CsRbV2N4 [F-43m] by PET-MAD-S 1.6 (machine-learned potential) -> volume 17.7 Å³/atom